MACE-MPA-0+D3(BJ) (machine-learned potential) gives a neutral S_i center in CdI2-type hafnium disulphide (under -1% of biaxial strain in the (0001) plane, 27-atom cell, Hf-rich) a defect formation energy of 3.9 eV.
EAM (force field) gives a neutral Ag_i center in elemental silver in Fm-3m (27-atom cell, from the pure elements) a defect formation energy of 4.8 eV.
DFT (LDA) predicts that a neutral Ag-on-Cd antisite in Ag3Cd in P63/mmc (24-atom cell, Ag-rich) (remark: doubtful: it includes the strain energy of another functional's geometry) has a defect formation energy of 0.2 eV.
DFT-PBE gives a neutral Cu interstitial in InGa2N3 in Cm (24-atom cell, from the pure elements) (remark: doubtful: it includes the strain energy of another functional's geometry) a defect formation energy of 4.6 eV.
MACE-MPA-0 (machine-learned potential) predicts that a neutral Se interstitial in marcasite-type FeSe2 in Pnnm (24-atom cell, Se-rich) has a defect formation energy of 3.6 eV.
RPBE gives a neutral Al_In center in ordered In0.5Al0.5N in Pmn2_1 (32-atom cell, from the pure elements) (remark: doubtful: it includes the strain energy of another functional's geometry) a defect formation energy of -3.0 eV.
DFT-PBEsol predicts that a neutral V_Cl center in ordered KBr0.5Cl0.5 in P4/mmm (32-atom cell, from the pure elements) has a defect formation energy of 4.4 eV.
DFT-PBEsol gives a neutral Sr vacancy in fluorite-type SrCl2 in Fm-3m (24-atom cell, Sr-rich) (remark: doubtful) a defect formation energy of 10.1 eV.
PET-OMat-S (machine-learned potential) predicts that a neutral Cd interstitial in rock-salt CdS in Fm-3m (32-atom cell, S-rich) has a defect formation energy of 3.0 eV.
PBE+D3(BJ) gives a neutral V_La center in lanthanum oxyiodide in P4/nmm (24-atom cell, from the pure elements) a defect formation energy of 11.6 eV.
SevenNet-l3i5 (machine-learned potential) gives a neutral V_W center in NbWCN in Pmm2 (32-atom cell, from the pure elements) a defect formation energy of 2.5 eV.
MACE-MPA-0 (machine-learned potential) gives a neutral V_O center (next to 2 Ge and 1 Sn) in Ge2SnSiO8 in Immm (36-atom cell, from the pure elements) a defect formation energy of 3.9 eV.
SevenNet-l3i5 (machine-learned potential) predicts that a neutral Br vacancy in RuIrBr6 in P-31m (24-atom cell, from the pure elements) (remark: doubtful: it includes the strain energy of another functional's geometry) has a defect formation energy of 1.5 eV.
DFT (LDA) gives a neutral Ti_Sn center in TiSnTe4 in P2/m (24-atom cell, from the pure elements) a defect formation energy of -1.7 eV.
MACE-MPA-0 (machine-learned potential) gives a neutral Vac_Co center in VCoSi in F-43m (24-atom cell, from the pure elements) a defect formation energy of 1.9 eV.
DFT-PBE predicts that a neutral V_Zr center in m-zirconium dioxide (24-atom cell, Zr-rich) has a defect formation energy of 16.2 eV.